Calculated properties

With r2SCAN, we obtain for Au14SnAs (Amm2) an Au-5d N(E<sub>F</sub>) per eV per Au atom of 0.078, a Sn-5s N(E<sub>F</sub>) per eV per Sn atom of 0.14, a Sn-5p N(E<sub>F</sub>) per eV per Sn atom of 0.33, an As-4s N(E<sub>F</sub>) per eV per As atom of 0.021 and an As-4p N(E<sub>F</sub>) per eV per As atom of 0.48.
Calculations on orthorhombic Nb<sub>4</sub>Mo<sub>3</sub>Ir (#47) with r2SCAN yield a Nb-4d N(E<sub>F</sub>) per eV per Nb atom of 0.40, a Mo-4d N(E<sub>F</sub>) per eV per Mo atom of 0.75 and an Ir-5d N(E<sub>F</sub>) per eV per Ir atom of 0.64.
With r2SCAN, we obtain for rhombohedral LaRuPd<sub>2</sub>Ga<sub>4</sub> (#166) a La-5d N(E<sub>F</sub>) per eV per La atom of 0.56, a La-4f N(E<sub>F</sub>) per eV per La atom of 0.16, a Ru-4d N(E<sub>F</sub>) per eV per Ru atom of 0.78, a Pd-4d N(E<sub>F</sub>) per eV per Pd atom of 0.23, a Ga-4s N(E<sub>F</sub>) per eV per Ga atom of 0.042 and a Ga-4p N(E<sub>F</sub>) per eV per Ga atom of 0.27.
With r2SCAN, we obtain for tetragonal Ti<sub>2</sub>FeCoIr<sub>2</sub>In<sub>2</sub> (#115) a Ti-3d N(E<sub>F</sub>) per eV per Ti atom of 0.39, a Fe-3d N(E<sub>F</sub>) per eV per Fe atom of 1.33, a Co-3d N(E<sub>F</sub>) per eV per Co atom of 0.30, an Ir-5d N(E<sub>F</sub>) per eV per Ir atom of 0.30, an In-5s N(E<sub>F</sub>) per eV per In atom of 0.023 and an In-5p N(E<sub>F</sub>) per eV per In atom of 0.17.
With r2SCAN, we obtain for orthorhombic Ta<sub>3</sub>Mo<sub>2</sub>Rh (#65) a Ta-5d N(E<sub>F</sub>) per eV per Ta atom of 0.27, a Mo-4d N(E<sub>F</sub>) per eV per Mo atom of 0.34 and a Rh-4d N(E<sub>F</sub>) per eV per Rh atom of 0.35.
Calculations on monoclinic Cs<sub>2</sub>Tl<sub>3</sub>Bi (#15) with r2SCAN yield a Tl-6s N(E<sub>F</sub>) per eV per Tl atom of 0.032, a Tl-6p N(E<sub>F</sub>) per eV per Tl atom of 0.40, a Bi-6s N(E<sub>F</sub>) per eV per Bi atom of 0.009 and a Bi-6p N(E<sub>F</sub>) per eV per Bi atom of 0.80.
With r2SCAN+rVV10, we obtain for YZrSb2 (R-3m) an Y-4d N(E<sub>F</sub>) per eV per Y atom of 0.42, a Zr-4d N(E<sub>F</sub>) per eV per Zr atom of 1.41, a Sb-5s N(E<sub>F</sub>) per eV per Sb atom of 0.008 and a Sb-5p N(E<sub>F</sub>) per eV per Sb atom of 0.13.
Calculations on orthorhombic Sc<sub>6</sub>AuGa<sub>5</sub> (#65) with r2SCAN yield a Sc-3d N(E<sub>F</sub>) per eV per Sc atom of 0.85, an Au-5d N(E<sub>F</sub>) per eV per Au atom of 0.27, a Ga-4s N(E<sub>F</sub>) per eV per Ga atom of 0.032 and a Ga-4p N(E<sub>F</sub>) per eV per Ga atom of 0.22.
Calculations on tetragonal LaIr<sub>2</sub>SnSb (#129) with r2SCAN yield a La-5d N(E<sub>F</sub>) per eV per La atom of 0.59, a La-4f N(E<sub>F</sub>) per eV per La atom of 0.085, an Ir-5d N(E<sub>F</sub>) per eV per Ir atom of 0.51, a Sn-5s N(E<sub>F</sub>) per eV per Sn atom of 0.026, a Sn-5p N(E<sub>F</sub>) per eV per Sn atom of 0.25 and a Sb-5s N(E<sub>F</sub>) per eV per Sb atom of 0.028.
Calculations on cubic Ca<sub>3</sub>Cu<sub>4</sub>Al<sub>4</sub> (#217) with r2SCAN yield a Ca-3d N(E<sub>F</sub>) per eV per Ca atom of 0.93, a Cu-3d N(E<sub>F</sub>) per eV per Cu atom of 0.10 and an Al-3p N(E<sub>F</sub>) per eV per Al atom of 0.69.
Calculations on rhombohedral Fe<sub>4</sub>Rh (#166) with r2SCAN yield a Fe-3d N(E<sub>F</sub>) per eV per Fe atom of 0.33 and a Rh-4d N(E<sub>F</sub>) per eV per Rh atom of 0.19.
Calculations on Y2Pd4ZnGe3 (P-4m2) with r2SCAN yield an Y-4d N(E<sub>F</sub>) per eV per Y atom of 0.72, a Pd-4d N(E<sub>F</sub>) per eV per Pd atom of 0.28, a Zn-3d N(E<sub>F</sub>) per eV per Zn atom of 0.011, a Ge-4s N(E<sub>F</sub>) per eV per Ge atom of 0.027 and a Ge-4p N(E<sub>F</sub>) per eV per Ge atom of 0.44.